Computed values

tetragonal CoNiCu (I4mm, no. 107); PBE; magnetic moment: 0.72 μB per atom
monoclinic CrFe4 (C2/m, no. 12), uniaxial strain ∥ [001]: +3.6%; LDA; magnetic moment: 1.58 μB per atom
orthorhombic FeCo2Pt (Pmm2, no. 25); r2SCAN; magnetic moment: 1.71 μB per atom
cubic Hf3CrN4 (Pm-3m, no. 221); PBE; magnetic moment: 0.43 μB per atom
hexagonal CoZn (P-6m2, no. 187), ε_biax = +0.75% in the (0001) plane; PBE; magnetic moment: 0.67 μB per atom
hexagonal Pd2Co2GeSi (P-6m2, no. 187); BLYP (remark: not the ground state; doubtful); magnetic moment: 0.25 μB per atom
brucite-type H2CoO2, ε_biax = -1.5% in the (0001) plane, all other strains zero; r2SCAN; magnetic moment: 0.60 μB per atom
orthorhombic iron monoantimonide (Cmcm, no. 63), ε_biax = -0.8% in the (001) plane; LDA; magnetic moment: 0.00 μB per atom